Crystal	Symmetry	Case	Functional	Remark	Result
Co3Ni4ZnGa4 intermetallic	P3m1, #156	-	DFT (r2SCAN)	the magnetic order is undecided	largest atom-resolved magnetic moment 2.15 μ_B; Js 0.43 T; absolute value of the spin polarization at EF 30 %; FM stabilisation energy against the most favourable competing order 1 meV per magnetic atom
barium lanthanum selenide (BaLaSe2)	R-3m, #166	-	DFT (r2SCAN)	-	bulk modulus 54 GPa
hexagonal Laves phase zirconium dialuminide	-	(11-21) surface plane	DFT (r2SCAN)	-	surface energy γ 1.8 J/m²
Sr16AcBi7Sc7PaO48	P1, #1	-	hybrid DFT (HSE06)	-	total magnetic moment per atom 0.0 μB per atom
Zr2Nb2Mn3Fe3Si2	P-6m2	-	DFT (r2SCAN)	the magnetic order is undecided	total magnetic moment per atom 0.3 μB per atom
hafnium telluride (HfTe4)	P21/m, #11	-	r²SCAN+rVV10	-	calculated band gap 0.4 eV
Ba3H2Si2O6	R-3m	-	r²SCAN+rVV10	-	mean atomic volume 15 Å3/atom
CdZn4Te5	P3m1	(10-10) surface	r²SCAN+rVV10	-	surface energy γ 0.4 J/m²